DFT results

compound & space group & case & functional & result \\
\hline
cubic TaIrCu$_4$ & F$\bar{4}$3m & - & PET-OMAD-S (machine-learned potential) & polycrystalline shear modulus in the Voigt-Reuss-Hill approximation 91.60 GPa; Young's modulus E in the Hill approximation 241.9 GPa; elastic tensor component C$_{11}$ 357.7 GPa; elastic tensor component C$_{12}$ 157.6 GPa; elastic tensor component C$_{44}$ 86.35 GPa; Poisson's ratio (Hill) 0.320 \\
TaSi5Ge6 & C222 & - & PET-OMat-S (machine-learned potential) & polycrystalline shear modulus in the Voigt-Reuss-Hill approximation 33.79 GPa; Young's modulus E in the Hill approximation 87.26 GPa; Poisson's ratio (Hill) 0.291; longitudinal sound speed in the polycrystalline material 4.996 km/s; shear sound speed (polycrystalline) 2.713 km/s; Debye temperature from elastic wave velocities 317.7 K \\
Ge6STe5 & C2/m & - & MACE-MPA-0 (machine-learned potential) & polycrystalline shear modulus in the Voigt-Reuss-Hill approximation 31.22 GPa; Young's modulus E in the Hill approximation 77.55 GPa; Poisson's ratio (Hill) 0.242; longitudinal sound speed in the polycrystalline material 3.942 km/s; shear sound speed (polycrystalline) 2.300 km/s; Debye temperature from elastic wave velocities 256.6 K \\
tetragonal ScPtNS & P4/mmm & - & PET-OMat-S (machine-learned potential) & polycrystalline shear modulus in the Voigt-Reuss-Hill approximation 50.11 GPa; Young's modulus E in the Hill approximation 135.7 GPa; elastic tensor component C$_{11}$ 327.4 GPa; elastic tensor component C$_{12}$ 154.4 GPa; elastic tensor component C$_{13}$ 52.15 GPa; elastic tensor component C$_{33}$ 259.8 GPa \\
tetragonal Ta$_5$VAg$_2$ & P$\bar{4}$m2 & - & MACE-MPA-0 (machine-learned potential) & polycrystalline shear modulus in the Voigt-Reuss-Hill approximation 48.61 GPa; Young's modulus E in the Hill approximation 131.5 GPa; elastic tensor component C$_{11}$ 229.4 GPa; elastic tensor component C$_{12}$ 114.4 GPa; elastic tensor component C$_{13}$ 98.89 GPa; elastic tensor component C$_{33}$ 260.2 GPa \\
tetragonal PrFe$_2$C$_2$ & I4/mmm & - & PET-OMat-S (machine-learned potential) & polycrystalline shear modulus in the Voigt-Reuss-Hill approximation 81.91 GPa; Young's modulus E in the Hill approximation 208.4 GPa; elastic tensor component C$_{11}$ 292.3 GPa; elastic tensor component C$_{12}$ 71.82 GPa; elastic tensor component C$_{13}$ 105.2 GPa; elastic tensor component C$_{33}$ 226.0 GPa \\
rhombohedral Cd$_7$Se$_5$Te$_2$ & R3m & - & MACE-MPA-0 (machine-learned potential) & polycrystalline shear modulus in the Voigt-Reuss-Hill approximation 13.14 GPa; Young's modulus E in the Hill approximation 35.33 GPa; elastic tensor component C$_{11}$ 59.96 GPa; elastic tensor component C$_{12}$ 29.06 GPa; elastic tensor component C$_{13}$ 24.71 GPa; elastic tensor component C$_{33}$ 63.85 GPa \\
Pt6Ga8Si & R-3 & - & PET-MAD-S 1.6 (machine-learned potential) & polycrystalline shear modulus in the Voigt-Reuss-Hill approximation 43.01 GPa; Young's modulus E in the Hill approximation 117.2 GPa; elastic tensor component C$_{11}$ 199.4 GPa; elastic tensor component C$_{12}$ 109.9 GPa; elastic tensor component C$_{13}$ 120.6 GPa; elastic tensor component C$_{33}$ 183.0 GPa \\
trigonal RaP$_2$O$_6$ & P$\bar{3}$1m & on the lattice of RaAs2O6 & DFT-PBEsol & polycrystalline shear modulus in the Voigt-Reuss-Hill approximation 56.75 GPa; Young's modulus E in the Hill approximation 133.3 GPa; elastic tensor component C$_{11}$ 195.2 GPa; elastic tensor component C$_{12}$ 31.46 GPa; elastic tensor component C$_{13}$ 11.91 GPa \\
rhombohedral InPS$_2$ & R$\bar{3}$m & - & MACE-MPA-0 (machine-learned potential) & polycrystalline shear modulus in the Voigt-Reuss-Hill approximation 21.65 GPa; Young's modulus E in the Hill approximation 58.04 GPa; elastic tensor component C$_{11}$ 71.55 GPa; elastic tensor component C$_{12}$ 39.98 GPa; elastic tensor component C$_{13}$ 33.76 GPa; elastic tensor component C$_{33}$ 248.2 GPa \\
tetragonal Co$_4$Ag$_3$ & I4/mmm & - & SevenNet-l3i5 (machine-learned potential) & polycrystalline shear modulus in the Voigt-Reuss-Hill approximation 41.16 GPa; Young's modulus E in the Hill approximation 112.7 GPa; elastic tensor component C$_{11}$ 212.5 GPa; elastic tensor component C$_{12}$ 89.35 GPa; elastic tensor component C$_{13}$ 125.8 GPa; elastic tensor component C$_{33}$ 191.8 GPa \\
monoclinic In$_2$BP$_2$As & Cm & - & MACE-MPA-0 (machine-learned potential) & polycrystalline shear modulus in the Voigt-Reuss-Hill approximation 22.90 GPa; Young's modulus E in the Hill approximation 61.73 GPa; Poisson's ratio (Hill) 0.348; H$_V$ (empirical estimate) 3.458 GPa; longitudinal sound speed in the polycrystalline material 4.530 km/s; shear sound speed (polycrystalline) 2.189 km/s \\